First-principles data

Cu2NiSbS4 in I-42m by r2SCAN + SOC → magnetocrystalline anisotropy energy per unit volume -0.18 MJ/m³, magnetic anisotropy energy (MAE) -0.17 meV per magnetic atom